DFT results

a-InGaZnO₄ model prepared by cooling at 270 K/ps, O atom (bonded to 1 In and 2 Ga; 3.86 Å from the defect) at interstitial H (charge -1; as a hydroxyl; nearest metals Ga at 2.5 Å, In at 2.7 Å, Zn at 3.0 Å, In at 3.4 Å and In at 3.5 Å) by LAK on r2SCAN geometries (remark: such values missed their lab check; a learned potential made the glass; it may ionize in a larger cell; metals trap two of the electrons, and in HSE06 such forms are almost never as stable as charge +1) → ¹⁷O C_Q 4.57 MHz